Th3Ni4In13 [Pm-3n] was studied in r2SCAN, from the optical spectrum, where its Drude plasma frequency equals 2.26 eV.